Q: What does HSE06 give for Ga2AlZr6N3 [C2/m, monoclinic]?
A: The calculated band-gap energy is 0.00 eV.